DFT results

We ran DFT-PBEsol on RuCo3Ni3 (R3m) (+1.5% biaxial strain in the (0001) plane) and found that its mean density of states in a window of roughly ±0.2 eV centred on E_F is 1.388 states/eV per atom, its spin polarization P close to the Fermi level is -53.48 %, its largest on-site spin moment is 1.733 μ_B, its elastic strain energy is 7.998 meV atom⁻¹ and its avg. in-plane stress (+ = tension) is 7.388 GPa.

When tetragonal Ti2Ir (I4/mcm, No. 140) (lattice parameters set to Zr2Ir values) is calculated with DFT (r2SCAN), the mean density of states in a window of roughly ±0.2 eV centred on E_F is 1.131 states/eV per atom.

When hexagonal YMn3Ni2 (P6/mmm, No. 191) is calculated with DFT (r2SCAN) (remark: not the ground state), the mean density of states in a window of roughly ±0.2 eV centred on E_F is 0.503 states/eV per atom, the spin polarization P close to the Fermi level is -38.18 % and the largest on-site spin moment is 3.430 μ_B.

We ran DFT (LDA) on D019 Ti3In and found that its mean density of states in a window of roughly ±0.2 eV centred on E_F is 1.050 states/eV per atom.

We ran OFR2 on Ga3AlPSb3 (R3m) and found that its mean density of states in a window of roughly ±0.2 eV centred on E_F is 0.038 states/eV per atom.

When monoclinic Au4BSi (C2/m, No. 12) (lattice parameters set to Pt4BSi values) is calculated with DFT (r2SCAN), the mean density of states in a window of roughly ±0.2 eV centred on E_F is 0.326 states/eV per atom.

When monoclinic Lu2Cr2C3 (C2/m, No. 12) is calculated with DFT (r2SCAN) (remark: doubtful: the average over energy may be far from the value at the Fermi level itself, and can even change the other way), the mean density of states in a window of roughly ±0.2 eV centred on E_F is 0.556 states/eV per atom.

We ran DFT-PBEsol on orthorhombic CrPt2 (Immm, No. 71) (remark: not the ground state; doubtful) and found that its mean density of states in a window of roughly ±0.2 eV centred on E_F is 0.840 states/eV per atom, its ⟨v_F⟩ is 3.722 10⁵ m/s, its G_VRH is 152.6 GPa, its Young's modulus E in the Hill approximation is 390.3 GPa, its isotropic Poisson ratio (VRH) is 0.279 and its v_L (polycrystal) is 5.285 km/s.